Calculated properties

Within r2SCAN, Cs4Te3S3 (P1, No. 1) is found to have a modulus of rigidity (G) of 7 GPa and a Young modulus of 18 GPa.
Within r2SCAN, PaInBa2S6 (P2_1/c, No. 14) is found to have a modulus of rigidity (G) of 25 GPa and a Young modulus of 68 GPa.
NbTi2B6 (P6/mmm, No. 191) was studied in r2SCAN, where its modulus of rigidity (G) equals 253 GPa and its Young modulus equals 581 GPa.
ilmenite-type MgSnO3 (R-3) was studied in r2SCAN, where its modulus of rigidity (G) equals 85 GPa and its Young modulus equals 216 GPa.